| compound | space group | case | theory | remark | result |
|---|---|---|---|---|---|
| CH2CH2OH adsorbed on the Ir(111) surface with 1.9 preadsorbed EtCp ligands per nm² | - | 1.61 nm² cell | r²SCAN+rVV10//rev-vdW-DF2 | the same calculation in rev-vdW-DF2 missed its lab check on clean surfaces; the clean surface's cell may differ in width | shift in adsorption energy vs. the clean surface (positive if weaker) 0.26 eV |
| ordered ZnSe0.25S0.75 | No. 215 | interstitial chromium atom, an ordered alloy | r2SCAN | a lower state may be missing | local magnetic moment on the Cr atom in charge state +1, within its PAW sphere 3.64 μB; local magnetic moment on the Cr atom in charge state 0, within its PAW sphere 3.36 μB |
| gaseous LaCl3(NMe3)⁻ | - | doublet, anion of: trichloro(trimethylamine)lanthanum | ωB97X-D3(BJ) | - | ZPVE 3.416 eV |
| diamond (carbon) | - | substitutional sulfur impurity paired with a substitutional magnesium impurity, charge -1, spin 1/2, about Cs symmetry, nucleus: Mg with 9 C at 1.80 to 2.34 Å and 1 S at 2.12 Å, part of the defect, 2.12 Å from the atom with the most spin | HSE06 | this charge is never the stable one; probably depends on the cell's size; the isotropic part lacks core polarization | A_iso(²⁵Mg) 0.36 MHz; b(²⁵Mg) = (A∥ − a)/2 -0.11 MHz |
| amorphous InGaZnO4 with 6.9 OH per nm² | - | band of the bend of OH bonded to two Zn (mixed with the twist of SiH2 bonded to two O; torsion of OH bonded to Si; the higher in wavenumber of 2 such; one mode per cell) at the reacting site after the step O-SiH2(NEt2)* + H2O → O-SiH2(OH)* + HNEt2 (earlier: SiH2(NEt2)2 binds at O-H and loses NEt2 as HNEt2), 1.2 nm² cell | PBEsol | not checked against measurements; one small patch, and a learned potential made the glass; the product may have lower forms; rough, from few k-points | IR intensity per cell summed over both in-plane directions 380 km/mol |
| amorphous In-Zn oxide (In:Zn = 1:3) | - | Zn atom (bonded to 4 O; 3.11 Å from the defect) at an O vacancy (charge 0; the missing O was bonded to 2 In and 2 Zn; nearest metals Zn at 1.8 Å, In at 2.2 Å, In at 2.2 Å, Zn at 2.4 Å and Zn at 3.1 Å) | r2SCAN | such values missed their lab check; a learned potential made the glass; it may ionize in a larger cell | QCC C_Q for Zn-67 -17.7 MHz; quadrupolar asymmetry 0.74 |
| anatase TiO2(101), fluorinated (5.2 terminal + 5.2 bridging F nm⁻²), with 5.2 O nm⁻² each exchanged for 2 F | - | reaction O(surface) + F2(g) → 2 F(surface) + 1/2 O2(g), 1.16 nm² cell | HSE06//r²SCAN+rVV10 | not checked against measurements; a rebuilt layer, which a real surface needn't reach | mean differential reaction energy over the range from zero to this coverage -4.00 eV |
| amorphous oxide of In and Zn in the atomic ratio 1:1 | - | Zn atom (bonded to 4 O; 3.80 Å from the defect) at an O vacancy holding one H (charge +1; as H on metal; the missing O was bonded to 1 In and 3 Zn; nearest metals In at 1.8 Å, Zn at 2.1 Å, Zn at 2.3 Å, Zn at 3.1 Å and Zn at 3.3 Å) | LAK on r²SCAN geometries | such values missed their lab check; a learned potential made the glass; includes a lasting rearrangement of the glass | QCC C_Q for Zn-67 35.6 MHz |
| interstitial hydrogen near the interface of amorphous SiO2 on (010) β-Ga2O3 | - | 0.0 Å into the β-Ga2O3 from interface 2, bonded to 1 O at charge +1, bonded to 1 Ga at charge -1 | HSE06 | one site in one model; the H stays a proton, with its electrons on the stack's own atoms; this method missed its lab check | A_iso(69Ga) of the atom with the highest spin population, q = 0 5315.5 MHz |
| magnesium monoxide (MgO) | - | lithium-on-magnesium substitution paired with a lithium-on-magnesium substitution, in its lowest form at each charge | HSE06 | the supercell may bias an open shell's anisotropy; not checked against measurements | formation energy change ΔE_form at the VBM for defect charge -1 and a -1.5% hydrostatic change in cell volume 8 meV; formation energy change ΔE_form at the VBM for defect charge -1 and a +1.5% hydrostatic change in cell volume -16 meV; formation energy shift for q = -1 at E_F = E_V under -2% in-plane biaxial strain on (001), energetically preferred orientation -72 meV; formation energy shift for q = -1 at E_F = E_V under +2% in-plane biaxial strain on (001), energetically preferred orientation -96 meV; formation enthalpy change of the defect in charge state -1 with uniaxial loading along [110] to -1% strain, preferred orientation, Fermi energy at the valence-band edge -65 meV; formation enthalpy change of the defect in charge state -1 with uniaxial loading along [110] to +1% strain, preferred orientation, Fermi energy at the valence-band edge -85 meV |
| beta-Si3N4 | P63/m | Al on Si's site next to Mg on Si's site, charge 0, spin 1/2, about C1 symmetry, nucleus: N with 3 Si at 1.72 to 1.73 Å, 2.74 Å from the atom with the most spin | HSE06 | - | nitrogen-14 hyperfine interaction tensor eigenvalue closest to zero -0.84 MHz; ¹⁴N A-tensor eigenvalue of intermediate magnitude -0.86 MHz; principal ¹⁴N hyperfine coupling constant of largest magnitude 5.89 MHz; part of the ¹⁴N hyperfine constant a_iso due to core-electron spin polarization -2.06 MHz |
| zinc-blende Ge0.5Si0.5 | No. 216 | gold-on-germanium substitution, ordered model, charge +1, no free-carrier scattering, 1e20 defects/cm³ | r²SCAN + T-matrix and Boltzmann transport | this method missed its lab check on dopants that give free carriers; rough, as its electronic state depends on the k-points; the real, disordered material conducts heat much less well | relative decrease in lattice thermal conductivity κ_L at room temperature 84 %; defect contribution to the thermal resistivity at room temperature 42 m K/kW |